Computed values

(100)-oriented Cu2O carrying 5.6 OH/nm² in bridge sites (simulating copper's native oxide) relative to an amorphous SiO2 substrate carrying 4.1 OH/nm², initial uptake of dicarbonyl(methylcyclopentadienyl)(nitrosyl)molybdenum with no inhibitor, at 10 Pa precursor
functional: transition-state theory on optB88-vdW//r²SCAN+rVV10 (no better than guessing on published processes)
remark: r2SCAN+rVV10 missed its lab check on sticking probabilities; first steps on ideal surfaces, not a film's selectivity; one patch of a glass that a learned potential made; the limits are for a further step that takes 1 s or no time; the slab has a lower form; this approach missed its lab check on selectivity
lower limit of log10 of the uptake rate on oxidised Cu over that on SiO2 (150 °C): -9.2
upper limit of log10 of the uptake rate on oxidised Cu over that on SiO2 (150 °C): 1.9